With PBE+D3(BJ), we obtain for a sheet of zinc aluminum sulfide (ZnAl2S4) (bilayer, 180° twist, S on top of Al) a DOS within ~0.2 eV of E_F of 0.111 states/eV per atom and an interlayer binding energy of the bilayer of 0.722 J m⁻². Calculations on a sheet of iridium(IV) oxide (IrO2) (bilayer, parallel stacking, O above subsurface O) with DFT-LDA yield a DOS within ~0.2 eV of E_F of 0.825 states/eV per atom and an interlayer binding energy of the bilayer of 0.469 J m⁻². With rev-vdW-DF2, we obtain for a sheet of zirconium(IV) telluride (ZrTe2) a DOS within ~0.2 eV of E_F of 0.335 states/eV per atom. With PBE+D3(BJ), we obtain for a sheet of B2S2Te a DOS within ~0.2 eV of E_F of 0.328 states/eV per atom. Calculations on a sheet of tantalum disulphide (TaS2) (bilayer, 180° twist, S on top of Ta) with DFT-LDA yield a DOS within ~0.2 eV of E_F of 0.758 states/eV per atom. With r2SCAN meta-GGA, we obtain for a sheet of iron diiodide (FeI2) (bilayer, 0° twist, I atop Fe) a DOS within ~0.2 eV of E_F of 0.892 states/eV per atom, a spin polarization near the Fermi level of -100 % and a highest spin moment of any atom of 3.504 μ_B. Calculations on a sheet of Bi3N4 (two layers, parallel, N over a deeper N) with PBE+D3(BJ) yield a DOS within ~0.2 eV of E_F of 0.507 states/eV per atom and an interlayer binding energy of the bilayer of 0.718 J m⁻². With DFT-LDA, we obtain for a sheet of titanium disulphide (TiS2) (bilayer, 0° twist, S atop Ti) a DOS within ~0.2 eV of E_F of 0.170 states/eV per atom. With SCAN, we obtain for a sheet of NbSeTe (two layers, turned 180°, Se over Te) a DOS within ~0.2 eV of E_F of 0.971 states/eV per atom. Calculations on a sheet of TaSTe with r2SCAN meta-GGA yield a DOS within ~0.2 eV of E_F of 0.726 states/eV per atom. Calculations on a sheet of In2GaSe4 (bilayer, 180° twist, Se on top of In) with rev-vdW-DF2 yield a DOS within ~0.2 eV of E_F of 0.442 states/eV per atom. Calculations on a sheet of GaCBr with r2SCAN+D3(BJ) (remark: doubtful) yield a DOS within ~0.2 eV of E_F of 0.125 states/eV per atom. With DFT-LDA, we obtain for a sheet of YInCl2 (bilayer, 180° twist, Cl on top of Y) a DOS within ~0.2 eV of E_F of 0.984 states/eV per atom and an interlayer binding energy of the bilayer of 0.203 J m⁻². Calculations on a sheet of NbSSe with DFT-LDA yield a DOS within ~0.2 eV of E_F of 0.886 states/eV per atom. With SCAN, we obtain for a sheet of tantalum(IV) selenide (TaSe2) a DOS within ~0.2 eV of E_F of 0.773 states/eV per atom. With DFT-LDA, we obtain for a sheet of HfSeTe (two layers, turned 180°, Te over Te) a DOS within ~0.2 eV of E_F of 0.243 states/eV per atom. Calculations on a sheet of InBiPBr (bilayer, 0° twist, Bi atop Br) with PBE+D3(BJ) (remark: doubtful) yield a DOS within ~0.2 eV of E_F of 0.214 states/eV per atom. With rev-vdW-DF2, we obtain for a sheet of iron dibromide (FeBr2) a DOS within ~0.2 eV of E_F of 0.953 states/eV per atom, a spin polarization near the Fermi level of -100 % and a highest spin moment of any atom of 3.452 μ_B. Calculations on a sheet of Cr2S2Se with DFT-LDA (remark: doubtful: the cells may be in different spin or electronic states, so their differences needn't come from the stated change) yield a DOS within ~0.2 eV of E_F of 0.937 states/eV per atom, a spin polarization near the Fermi level of 12.13 % and a highest spin moment of any atom of 2.219 μ_B. With PBE+D3(BJ), we obtain for a sheet of indium sesquitelluride (In2Te3) (bilayer, 0° twist, Te atop Te) a DOS within ~0.2 eV of E_F of 0.420 states/eV per atom and an interlayer binding energy of the bilayer of 0.242 J m⁻². With r2SCAN+D3(BJ), we obtain for a sheet of AuInSe2 (bilayer, 180° twist, Au on top of Se) a DOS within ~0.2 eV of E_F of 0.153 states/eV per atom. With DFT-LDA, we obtain for a sheet of niobium(IV) sulfide (NbS2) (bilayer, 180° twist, S on top of S) a DOS within ~0.2 eV of E_F of 0.835 states/eV per atom. Calculations on a sheet of titanium(IV) telluride (TiTe2) with PBE+D3(BJ) yield a DOS within ~0.2 eV of E_F of 0.495 states/eV per atom. With r2SCAN+D3(BJ), we obtain for a sheet of Ge2P2Te (two layers, parallel, P over P) a DOS within ~0.2 eV of E_F of 0.247 states/eV per atom.